First-principles data

initially bare HfO2(-111) (monoclinic phase), 5.3 O/nm² exchanged, 2 Br in for every O out (1.31 nm² cell) was studied in r²SCAN+rVV10 (remark: a rebuilt layer, which a real surface needn't reach; from a provisional projection), where its back-bond strength as mean ICOHP before modification, Hf–O bonds that stay intact at surface Hf bonding to 1 added Br equals -4.72 eV and its mean ICOHP of remaining hafnium–oxygen back bonds after the modification at surface Hf attached to 1 added Br equals -4.72 eV.
low (α) cristobalite SiO2(101) with 4.9 nm⁻² single silanols, after Cl substitution of 2.5 nm⁻² OH (1.63 nm² cell) was studied in r²SCAN+rVV10 (remark: from a provisional projection), where its back-bond strength as mean ICOHP before modification, Si–O bonds that stay intact at surface Si bonding to 1 added Cl equals -8.98 eV and its mean ICOHP of remaining silicon–oxygen back bonds after the modification at surface Si attached to 1 added Cl equals -8.90 eV.
a rearranged hydroxyl-terminated (OH) hexagonal La2O3(0001) slab after HF adsorption at 0.8 molecules nm⁻² (1.20 nm² cell) was studied in r²SCAN+rVV10 (remark: a rebuilt layer, which a real surface needn't reach; from a provisional projection), where its back-bond strength as mean ICOHP before modification, La–O bonds that stay intact at surface La bonding to 1 added F equals -3.38 eV and its mean ICOHP of remaining lanthanum–oxygen back bonds after the modification at surface La attached to 1 added F equals -3.19 eV.
hydroxylated wurtzite ZnO(0001), with 5.6 bridging OH per nm², after replacing 0.9 OH per nm² by Br (1.08 nm² cell) was studied in r²SCAN+rVV10 (remark: a rebuilt layer, which a real surface needn't reach; from a provisional projection; the polar slab has an unscreened field), where its back-bond strength as mean ICOHP before modification, Zn–O bonds that stay intact at surface Zn bonding to 1 added Br equals -1.95 eV and its mean ICOHP of remaining zinc–oxygen back bonds after the modification at surface Zn attached to 1 added Br equals -2.09 eV.
a reconstructed, initially bare β-Ga2O3(010) surface with 7.3 HCl/nm² adsorbed (1.37 nm² cell) was studied in r²SCAN+rVV10 (remark: a rebuilt layer, which a real surface needn't reach; from a provisional projection), where its back-bond strength as mean ICOHP before modification, Ga–O bonds that stay intact at surface Ga bonding to 1 added Cl equals -4.73 eV and its mean ICOHP of remaining gallium–oxygen back bonds after the modification at surface Ga attached to 1 added Cl equals -5.19 eV.
initially bare MgO(100), after adsorbing 8.5 HF per nm² (1.41 nm² cell) was studied in r²SCAN+rVV10 (remark: a rebuilt layer, which a real surface needn't reach; from a provisional projection), where its back-bond strength as mean ICOHP before modification, Mg–O bonds that stay intact at surface Mg bonding to 1 added F equals -1.39 eV and its mean ICOHP of remaining magnesium–oxygen back bonds after the modification at surface Mg attached to 1 added F equals -1.39 eV.
Within r²SCAN+rVV10, an initially bare In2O3(111) slab in the bixbyite structure with 6.8 O/nm² removed and 2 Cl added in place of each (1.78 nm² cell) (remark: a rebuilt layer, which a real surface needn't reach; from a provisional projection) is found to have a back-bond strength as mean ICOHP before modification, In–O bonds that stay intact at surface In bonding to 3 added Cl of -3.13 eV and a mean ICOHP of remaining indium–oxygen back bonds after the modification at surface In attached to 3 added Cl of -3.74 eV.
Within r²SCAN+rVV10, initially bare amorphous InGaZnO4, after replacing 1.7 O per nm² by 2 F each (1.16 nm² cell) (remark: from a provisional projection; one patch of a glass that a learned potential made) is found to have a back-bond strength as mean ICOHP before modification, Zn–O bonds that stay intact at surface Zn bonding to 1 added F of -2.29 eV and a mean ICOHP of remaining zinc–oxygen back bonds after the modification at surface Zn attached to 1 added F of -2.10 eV.
the initially bare (0001) surface of α-Al2O3 after O → 2 Cl exchange at 7.3 O sites per nm² (1.37 nm² cell) was studied in r²SCAN+rVV10 (remark: a rebuilt layer, which a real surface needn't reach; from a provisional projection), where its back-bond strength as mean ICOHP before modification, Al–O bonds that stay intact at surface Al bonding to 1 added Cl equals -4.72 eV and its mean ICOHP of remaining aluminum–oxygen back bonds after the modification at surface Al attached to 1 added Cl equals -4.91 eV.